Formula; System; Functional; Si–Sb(leaving group) Wiberg bond index; q_IAO(central Si) [e]; q_IAO(leaving Sb) [e]
first transition state in the aqueous oxidation of the Si-Sb bond of SiH2(OH)-SbH2 (a cluster model of antimony-doped silicon) by peracetic acid; "3 further explicit waters, etchant at 1 mol/L, multistep oxidation; at this point: Sb-O forms and O-O breaks"; ωB97M-V/SMD//B3LYP-D4; 0.95; 0.86; 0.32